## intermetallic ThAu₂ (P6/mmm, No. 191), at 3 GPa
DFT (r2SCAN) results
computed Eg: 0.0 eV

## Mg₂SnSiN₄ (I4̄, No. 82), +2% biaxial strain in the (001) plane
DFT-PBEsol results
(001) out-of-plane strain: -2.941 %

## sodium potassium niobate (KNaNb₂O₆) (R3, No. 146)
SevenNet-0 (machine-learned potential) results
stiffness matrix element C11: 163.0 GPa
stiffness matrix element C12: 57.93 GPa
stiffness matrix element C13: 52.69 GPa
stiffness matrix element C33: 182.0 GPa
stiffness matrix element C44: 10.58 GPa

## In₂GaAlO₆ (indium gallium aluminum oxide) (P6̄m2, No. 187)
DFT (LDA) results
hole eff. mass (directional harmonic avg.): 1.780 m0

## AuSbAsCl (R3m, No. 160)
DFT-PBE results
mean atomic volume: 25 A^3/atom

## GST-124 (GeSb₂Te₄) (I4̄m2, No. 119)
MACE-MPA-0 (machine-learned potential) results
mean atomic volume: 32 A^3/atom

## CdSn₂SSe₂ (P3m1, No. 156)
vdW-DF-cx results
lowest optical phonon frequency at Γ (imaginary shown as negative): 61.71 cm⁻¹

## Sr₃HfTi₂O₉ (strontium hafnium titanium oxide) (P4/mmm, No. 123)
DFT (r2SCAN) results
mean atomic volume: 13 A^3/atom

## ordered Nb₀.₂₅Ta₀.₇₅O₂ (P4/mmm, No. 123)
MACE-MPA-0 (machine-learned potential) results
heat of formation: -2.5 eV/atom

## MgB₂Cl₈ (P3̄m1, No. 164), on the lattice of MgB2Br8
PBE+D3(BJ) results
remark: doubtful
hole eff. mass (directional harmonic avg.): 3.844 m0

## YSc₄AlN₆ (yttrium scandium aluminum nitride) (P4mm, No. 99)
DFT-PBEsol results
density of states N(E) averaged over approximately EF ± 0.4 eV: 0.037 states/eV per atom

## Tb₃Ni₂Tl₂P₄ (terbium nickel thallium phosphide) (P3̄m1, No. 164)
DFT-PBE results
remark: 4f levels left out
computed k-mesh bandgap (can be wider than the actual bandgap, values under 0.1 eV given as 0): 0.00 eV